The reaction Cu(hfac)2 → C10HCuF12O4* + H* (by C-H scission; Cu(hfac)2 = bis(hexafluoroacetylacetonato)copper) at a full inhibitor layer of (dimethylamino)trimethylsilane (bound by SiMe3(NMe2) → SiC5H14N* + ½ H2; 1.9 per nm²) on bare ruthenium(0001) (at a gas pressure of 10 Pa, in a 1.57 nm² simulation cell) was studied in transition-state theory on rev-vdW-DF2//r²SCAN+rVV10 (remark: not checked against measurements; an unconfirmed saddle; the adsorbed precursor is ionized, so this holds only at about one per cell; the inhibitors move aside, over an unknown barrier; with estimated vibrations), where its Arrhenius activation energy of the reaction from the adsorbed state (250 °C) equals 0.74 eV and its log10 of the rate constant of the reaction from the adsorbed state in s⁻¹ (250 °C) equals 3.4.